First-principles data

crystal  space group  system  functional  calculated smallest direct gap [eV]
PdTeI2  P2_1/m, monoclinic  2D slab, 1L  HSE06+D3(BJ)  0.931
KHfO3  C2/c, monoclinic  (110) slab, 7.7 Å thick  HSE06 hybrid DFT  4.360